| compound | space group | system | theory | remark | result |
|---|---|---|---|---|---|
| wurtzite aluminium nitride | P6_3mc | Y–vacancy complex (Y_Al–V_N), net charge -2, electron spin 1/2, roughly Cs local symmetry | DD-PBE0 on HSE06 geometries | - | net spin on all the Al atoms 0.50 electrons; net spin on all the N atoms 0.24 electrons; net spin on all the Y atoms 0.26 electrons |
| alpha-Al2O3 | R-3c | C on Al's site next to Ge on Al's site, charge -1, spin 1/2, about C3 symmetry | DD-PBE0 on HSE06 geometries | this charge is never the stable one | net spin on all the Al atoms 0.02 electrons; net spin on all the C atoms 0.02 electrons; net spin on all the Ge atoms 0.47 electrons; net spin on all the O atoms 0.49 electrons |